First-principles data

crystal & system & functional & remark & dissociation energy (T = 0 K) [eV] \\
\hline
breakup of the free MnCl⁺ molecular ion into atomic manganese and Cl⁺ & - & ωB97M-V//ωB97X-D3(BJ) & not checked against measurements & 8.56 \\
MoO$_{2}$I⁺ + Cl dissociation pathway of isolated MoO$_{2}$ClI⁺ & - & ωB97M-V//ωB97X-D3(BJ) & not checked against measurements; includes a large, rough spin-orbit shift & 3.21 \\
gas-phase dissociation MoCp2F⁻ → MoCpF⁻ + Cp & - & ωB97M-V//ωB97X-D3(BJ) & not checked against measurements & 3.63 \\
loss of OH from gas-phase WF$_{5}$(OH)⁺ to form WF$_{5}$⁺ & - & ωB97M-V//ωB97X-D3(BJ) & not checked against measurements & 1.26 \\
gas-phase dissociation Ru(cod)⁺ → Ru + cod⁺ & cod: 1,5-cyclooctadiene & ωB97M-V//ωB97X-D3(BJ) & not checked against measurements; an atom's spin-orbit lowering may be too small & 5.35 \\
the gas-phase dissociation NbO(NH2)3⁻ → NbO(NH2)2⁻ + NH2 & - & ωB97M-V//ωB97X-D3(BJ) & not checked against measurements & 3.49 \\
dissociation of MnBr$_{2}$⁻ into MnBr and Br⁻ in the gas phase & - & ωB97M-V//ωB97X-D3(BJ) & not checked against measurements & 2.41 \\
gas-phase unimolecular decomposition of the MnH(CO)2 cation to Mn(CO)2 + H⁺ & - & ωB97M-V//ωB97X-D3(BJ) & not checked against measurements & 9.57 \\
loss of NH$_{2}$ from gas-phase Bi(NH$_{2}$)$_{2}$⁺ to form Bi(NH$_{2}$)⁺ & - & ωB97M-V//ωB97X-D3(BJ) & not checked against measurements & 2.71 \\
gas-phase dissociation BMe2(SMe)⁺ → BMe(SMe)⁺ + CH3 & - & ωB97M-V//ωB97X-D3(BJ) & not checked against measurements & 1.67 \\
the gas-phase dissociation W(CO)4⁺ → W(CO)3 + CO⁺ & - & ωB97M-V//ωB97X-D3(BJ) & not checked against measurements; far from the other functionals & 8.19 \\
the gas-phase dissociation 1-C4F8⁺ → CF2CFCF2 + CF3⁺ & parent molecule: octafluoro-1-butene & ωB97M-V//ωB97X-D3(BJ) & not checked against measurements & 2.42 \\